Calculated properties

We ran r2SCAN meta-GGA on Ti diffusion along the Σ5 (210)[001] symmetric tilt grain boundary in fcc Ir (remark: this method missed its lab check) and found that its migration barrier of the pair of substitutional Ti and a vacancy on Ir sites (along [001]) is 1.69 eV, its migration barrier of the pair of substitutional Ti and a vacancy on Ir sites (along [1-20]) is 1.88 eV, its migration barrier of the Ti interstitial or interstitialcy (along [001]) is 1.53 eV and its migration barrier of the Ti interstitial or interstitialcy (along [1-20]) is 1.89 eV.